CsRbLiInH6 (P3m1), -1.6% biaxial strain in the (0001) plane / GGA-PBEsol / lowest zone-center optical phonon frequency (negative if imaginary) 47.60 1/cm / ⟨ε∞⟩ 3.853 / long-wavelength index of refraction (isotropic average) 1.963 / birefringence (ne − no) 0.080
Rb2VCl3F (#71) / r2SCAN+D3(BJ) (remark: not the ground state) / mh* (harmonic average over directions) 2.526 m0 / highest spin moment of any atom 2.397 Bohr magnetons
TiIr (#65) / optB86b-vdW / lowest zone-center optical phonon frequency (negative if imaginary) 97.78 1/cm
Li2SiO3 (dilithium metasilicate) (#36) / GGA-PBEsol / lowest zone-center optical phonon frequency (negative if imaginary) 202.6 1/cm / average lattice thermal conductivity at 300 K 12.28 W/mK / isotropic average of the lattice thermal conductivity tensor at 300 K in the absence of isotopic disorder 12.41 W/mK
Cs2RbCdF6 (C2/m) / r2SCAN meta-GGA / lowest zone-center optical phonon frequency (negative if imaginary) 18.21 1/cm
AgLi2LaP2 (#164), [0001] axis strained uniaxially by -1.5% / r2SCAN meta-GGA / strain energy Es 1.554 meV per atom / axial stress under uniaxial loading (tensile positive) -1.826 GPa
LaN2 (C2/c) / GGA-PBEsol / bulk modulus K 111 GPa
ZnSnO3 (zinc tin trioxide) (#148), lattice parameters set to ZnTiO3 values / GGA-PBEsol / mean distance to the closest neighbouring atom 1.956 angstrom / ⟨dNN⟩ (Sn site, 6-fold coordination) 2.033 angstrom